Simulation summary

bond-order (force field) gives Cd3 Se1 Te2 (space group P3m1, No. 156) ([0001] axis strained uniaxially by -3.6%) (remark: without LO-TO splitting) a top zone-centre optical mode of 214 cm⁻¹.